compound; space group; case; method; ¹³C Fermi contact term a [MHz]; anisotropic ¹³C HFC A_aniso (A∥ = A_iso + 2A_aniso) [MHz]; spin density integrated over the atom's Voronoi cell [electrons]; l = 0 projected spin population in the atom's PAW sphere [electrons]; p-projected spin magnetization within the atom's PAW sphere [electrons]
4H-carborundum; -; C_{Si}–Vac_{Si}, 4H polytype, charge -3, spin 1/2, on the hexagonal site of Si and the quasi-cubic site of Si, about Cs symmetry, nucleus: C with 1 C at 1.57 Å and 2 Si at 1.88 Å, with the most spin; HSE06; 125; 66.7; 0.742; 0.031; 0.376
C; Fd-3m; vacancy of C, charge -2, spin 1, about C3v symmetry, nucleus: C with 4 C at 1.49 to 1.55 Å, 1.49 Å from the atom with the most spin, mean of 3 alike; HSE06; -10.2; 0.66; -0.007; -0.003; -0.013